At the r²SCAN+rVV10 level, monoclinic SnSi9 (space group P2_1) shows a cell volume per atom of 21.2 Å^3/atom.
At the r²SCAN+rVV10 level, trigonal Sc5GeNb18S36 (space group P312) shows a cell volume per atom of 18.8 Å^3/atom.
At the r²SCANh level, triclinic La16TbIr15O48 (space group P-1) shows a cell volume per atom of 12.8 Å^3/atom.
According to r²SCAN, V5S8 (space group C2/m) has a cell volume per atom of 17.4 Å^3/atom.